DFT results

[HSE] Ta-V-W compound TaVW4 (P4/mmm), (110) slab, 6.7 Å thick (remark: doubtful: it includes the strain energy of another functional's geometry): surface energy = 3.6 J/m²
[optPBE-vdW] Ti-Ta-Ru-Cu compound Ti4TaRu3Cu2 (R3m), (11-20) slab, 8.7 Å thick (remark: doubtful: it includes the strain energy of another functional's geometry): surface energy = 2.1 J/m²
[PET-OMat-S (machine-learned potential)] W2NiP3 (tungsten nickel phosphide) (C2/m), (100) slab, 12.1 Å thick: surface energy = 1.7 J/m²
[MS-B86bl] AuNiSb (F-43m), (110) surface, 10.6 Å film (remark: doubtful: it includes the strain energy of another functional's geometry): surface energy = 0.9 J/m²